Computed values

crystal & symmetry & system & measured & theory & remark & result \\
\hline
MAX-phase Ti$_{2}$GaN & - & indium substitutional on titanium (In$_{Ti}$), 6.25% In & - & rMS-RPBEl & - & density of states within about 0.4 eV of the Fermi level 0.430 states/eV per atom \\
Mg$_{2}$FeGa$_{3}$ & Cmcm & - & - & mTASK & - & calculated band gap 0.00 eV \\
Sc$_{2}$C & P$\bar{3}$m1 & silver substitutional on scandium (Ag$_{Sc}$), 5.56% Ag & - & DFT (PBEsol) & - & density of states within about 0.4 eV of the Fermi level 0.737 states/eV per atom \\
SnGe$_{2}$SiSe$_{8}$ & P2 & gallium substitutional on germanium (Ga$_{Ge}$) (site 2 of 2), 1 in 8 & - & DD-r²SCANH & - & net spin moment of the cell 1 μB; largest spin moment on one atom 0.069 μB \\
Hf$_{3}$N & R$\bar{3}$c & (11$\bar{2}$0)-oriented surface, 11.0 Å film & - & r2SCAN meta-GGA & - & surface energy 2.64 J/m2 \\
Nb$_{4}$Co$_{5}$Sb$_{5}$ & I$\bar{4}$ & neutral antisite antimony on the cobalt sublattice (Sb$_{Co}$) (7-fold site), 28-atom cell & - & r2SCAN meta-GGA & - & mean outward shift of the defect site's first shell of neighbours -0.041 Å; largest shift of a host atom 0.262 Å \\
KC2N5H4O6 & P1 & sheet, 2 layers & - & DFT-LDA & doubtful & ionization potential 5.80 eV \\
hexagonal Ga2S3 & P61 & - & Ga2S3 (Cc): formation enthalpy -516.3 kJ/mol (298 K) & r²SCAN+rVV10 & - & formation energy -0.88 eV/atom \\
NbMoSi$_{2}$C$_{4}$ & P3m1 & phosphorus substitutional on silicon (P$_{Si}$) (site 1 of 2), 1 in 8 & - & HSE03 & - & density of states within about 0.4 eV of the Fermi level 0.344 states/eV per atom \\
MgGaVS3Se & Cm & - & - & HSE06 hybrid DFT & - & onset of strong absorption (10 per μm) 2.618 eV; reflectance at 589 nm 19.14 %; refractive index at 589 nm 2.555; extinction coefficient at 589 nm 0.006; refractive index at 193 nm 2.256; extinction coefficient at 193 nm 1.354 \\
RuCo$_{2}$PtAl$_{4}$ & R$\bar{3}$m & neutral cobalt-site vacancy (V$_{Co}$), 32-atom cell & - & mBEEF & - & density of states within about 0.4 eV of the Fermi level 0.338 states/eV per atom \\
LiZrPdIn & F$\bar{4}$3m & - & - & DFT (PBEsol) & - & calculated widest gap near the Fermi level 0.688 eV; calculated gap between filled and empty levels 0.688 eV \\
ZrTi$_{2}$PdO & I4/mcm & neutral antisite zirconium on the palladium sublattice (Zr$_{Pd}$), 30-atom cell, from the pure elements & - & DFT-LDA & doubtful: it includes the strain energy of another functional's geometry & formation energy 1.93 eV \\
Ba$_{2}$RuAlO$_{6}$ & R$\bar{3}$m & neutral aluminum-site vacancy (V$_{Al}$) (site 2 of 2), 40-atom cell & - & MS0 & not the ground state & net spin moment of the cell 9 μB; largest spin moment on one atom 1.867 μB \\
Mg$_{4}$Sn$_{3}$ & Immm & - & - & DFT-LDA & - & density of states within about 0.4 eV of the Fermi level 0.385 states/eV per atom \\
Si$_{6}$C & R3m & - & - & DFT-LDA & - & density of states within about 0.4 eV of the Fermi level 0.089 states/eV per atom \\